Calculated properties

Calculations on an I atom (bonded to Hf, and to 2 Ru of the surface; one of 2 alike) of intact adsorbed HfI4 on bare Ru(0001) (coverage 0.99 per nm²) with PBEsol ΔSCF on r²SCAN+rVV10 geometries (remark: not checked against measurements; partly dissociated, with a bond stretched by over 18%) yield a core-level I 3d5/2 binding-energy shift (relative to I bonded to Hf in gaseous HfI4, after adding the adsorbate-free surface's work function) of -1.02 eV.

Calculations on the unimolecular decomposition WH2⁻ → H + WH⁻ in vacuum with ωB97M-V//ωB97X-D3(BJ) (remark: not checked against measurements) yield a dissociation energy at 0 K of 2.66 eV.

Calculations on the Mo_Hf defect in monoclinic HfO2 (P21/c, no. 14) (charge 0, spin 1, about C1 symmetry, nucleus: O with 3 Hf at 2.16 to 2.24 Å and 1 Mo at 2.19 Å, 2.19 Å from the atom with the most spin) with r²SCAN on HSE06 geometries (remark: in a test radical the isotropic part was over 25% off the all-electron value) yield an isotropic ¹⁷O hyperfine coupling a of -0.35 MHz and an axial ¹⁷O hyperfine coupling b (A∥ = a + 2b) of 1.85 MHz.

Calculations on Li_Al at the (111) intrinsic stacking fault in Al (Fm-3m, no. 225) (relative to its site in the bulk) with r²SCAN (VASP) (remark: not checked against measurements) yield a site energy (1.2 Å from the fault's middle, in hexagonal stacking) of -0.024 eV, a site energy (3.5 Å from the fault's middle, in cubic stacking) of -0.014 eV, a site energy (5.8 Å from the fault's middle, in cubic stacking) of 0.018 eV and a site energy (10.4 Å from the fault's middle, in cubic stacking) of -0.005 eV.

Calculations on an O atom (bonded to 2 Ga and 2 Zn; to 1 Ga and 2 Zn without the defect; 2.65 Å from the defect) at interstitial H (charge -1; as H on metal; nearest metals Ga at 1.6 Å, Ga at 2.0 Å, Zn at 2.6 Å, Zn at 3.1 Å and In at 3.3 Å) in amorphous InGaZnO_x (In/Ga/Zn molar ratio 2/1/3) with HSE06 on r²SCAN geometries (remark: such values missed their lab check; a learned potential made the glass; usually not the lowest form at this charge) yield a quadrupole coupling C_Q of ¹⁷O of 3.48 MHz.

Calculations on a Zn atom (bonded to 5 O; 3.54 Å from the defect) at an O vacancy holding one H (charge -1; as H on metal; the missing O was bonded to 1 In and 3 Zn; nearest metals In at 1.4 Å, Zn at 2.2 Å, Zn at 2.4 Å, Zn at 3.0 Å and In at 3.2 Å) in amorphous InGaZnO4 with r2SCAN (remark: not checked against measurements; a learned potential made the glass; metals trap two of the electrons, and in HSE06 such forms are almost never as stable as charge +1; includes a lasting rearrangement of the glass; without the cell's charged background, about 0.2 eV higher per unit of positive charge; with the core hole its sign may differ) yield an initial-state Zn 1s binding-energy shift (relative to its element's mean in the defect-free film) of 0.19 eV and an initial-state Zn 1s binding-energy shift (relative to the same atom without the defect) of -0.07 eV.

With HSE06, we obtain for the Ru_i defect in 4H-SiC (in its lowest form at each charge) (remark: not checked against measurements) a transition level above the valence band top at a hydrostatic volume change of -1.5% (+2/+1) of 2.130 eV, a transition level above the valence band top at a hydrostatic volume change of +1.5% (+2/+1) of 2.047 eV, a transition level above the valence band top at -2% biaxial strain in the (001) plane (+2/+1) of 2.103 eV, a transition level above the valence band top at +2% biaxial strain in the (001) plane (+2/+1) of 1.883 eV, a transition level above the valence band top at -1% strain under uniaxial stress along [100] in the most favourable orientation (+2/+1) of 2.003 eV and a transition level above the valence band top at +1% strain under uniaxial stress along [100] in the most favourable orientation (+2/+1) of 2.009 eV.

With transition-state theory on rev-vdW-DF2//r²SCAN+rVV10, we obtain for tetrakis(ethylmethylamido)hafnium adsorbed on bare Pt(111) surface (1.07 nm² cell) (remark: this method missed its lab check on desorption; crowded by its periodic images; its electronic state is in doubt) a Arrhenius activation energy of molecular desorption (250 °C) of 3.33 eV, a log10 of the rate constant of molecular desorption in s⁻¹ (150 °C) of -16.0, a log10 of the rate constant of molecular desorption in s⁻¹ (250 °C) of -8.4, a log10 of the rate constant of molecular desorption in s⁻¹ (350 °C) of -3.2 and a log10 of the rate constant of molecular desorption in s⁻¹ (450 °C) of 0.5.

With transition-state theory on HSE06-D3(BJ)//r²SCAN+rVV10, we obtain for the reaction O-H* + AlMe3 → O-AlMe2* + CH4 (AlMe3 = trimethylaluminium) on amorphous Al2O3 with 7.2 OH/nm² (1.11 nm² cell, gas at 10 Pa) (remark: r2SCAN+rVV10 missed its lab check on sticking probabilities; a lower path may exist; includes a surface proton's move; one patch of a glass that a learned potential made; the slab has a lower form) a Arrhenius activation energy of the reaction from the adsorbed state (250 °C) of 0.37 eV and a log10 of the rate constant of the reaction from the adsorbed state in s⁻¹ (250 °C) of 9.3.

Calculations on the reaction MoOF4 → MoF4* + O* at a full inhibitor layer of acetylacetone (enol) (bound by Hacac → C5H7O2* + ½ H2; 2.7 per nm²), less one molecule per cell, on bare W(110) surface (1.48 nm² cell, gas at 10 Pa) with transition-state theory on optB88-vdW//r²SCAN+rVV10 (remark: not checked against measurements; its electronic state is in doubt; with estimated vibrations) yield a Arrhenius activation energy of the reaction from the adsorbed state (400 °C) of 0.35 eV, a log10 of the rate constant of the reaction from the adsorbed state in s⁻¹ (400 °C) of 10.6, a log10 of the reverse rate constant in s⁻¹ (400 °C) of 6.2 and a log10 of the reaction probability per collision (400 °C) of 0.0.

Calculations on the reactant complex of the gas-phase reaction HfCpCl3 + Si(OH)(NH2)3 → Hf(OSi(NH2)3)Cl3 + CpH (singlet; second reactant: a molecular model of a silanol on nitride; surface modeled: silicon nitride) with PW6B95-D3(BJ)//ωB97X-D3(BJ) (remark: not checked against measurements) yield an enthalpy at 298 K relative to the separated reactants of -108.9 kJ/mol.

Calculations on polar orthorhombic (Pca21) ZrO2 with Gd on 6.25% of the cation sites and compensating vacancies on 1.56% of the O sites ((111) film at -1% biaxial strain, one quasi-random Zr30Gd2O63 cell, uniform polarization reversal with the polar and spacer layers swapping roles) with r2SCAN (remark: not checked against measurements) yield a switching barrier of 21.4 meV per formula unit, an energy of the reversed state relative to the start, with the dopants left in place of 8.6 meV per formula unit and a spontaneous polarization (half the charge switched along c) of 47.8 μC/cm².

With B2GP-PLYP-D3(BJ)//ωB97X-D3(BJ), we obtain for the gas-phase dissociative electron attachment e⁻ + W(CO)4(SMe2) → W(CO)4⁻ + Me2S (remark: not checked against measurements) a thermochemical threshold energy at 0 K of -0.06 eV.

With r²SCAN on r²SCAN+rVV10 geometries, we obtain for a C atom (bonded to 3 H and Si; one of 3 alike) of intact adsorbed SiMe3(OMe) on bare Cu(111) (coverage 1.14 per nm²) (remark: the hole is probably overscreened in this small cell) a Bader charge of C (with the core hole, counting its charge) of -1.46 e and an adsorbate's gain of Bader electrons with the core hole (which overstates the charge transfer) of 0.31.

Calculations on the reaction Ru(chd)(CO)3* → Ru(chd)(CO)2* + CO* on Al-terminated RuAl(100) (chd: 1,3-cyclohexadiene) with harmonic transition-state theory on r²SCAN+rVV10//rev-vdW-DF2 (remark: the same calculation in rev-vdW-DF2 missed its lab check on barriers; an adsorbed state has a lower form, perhaps behind a barrier; DFT didn't follow the whole path) yield a log10 of the forward rate constant in s⁻¹ (200 °C) of 9.4, a log10 of the forward rate constant in s⁻¹ (300 °C) of 9.8 and a log10 of the forward rate constant in s⁻¹ (400 °C) of 10.2.

With r2SCAN, we obtain for the Ca adatom on the terminating Al layer of the I4/mmm Al4Ca(101) slab (ideal cut, lowest-energy termination) (remark: not checked against measurements; a lower path may exist; this ideal face wouldn't be stable in equilibrium) a Vineyard attempt frequency (along [010]) of 7.0 THz and a magnitude of the saddle's imaginary frequency (along [010]) of 2.2 THz.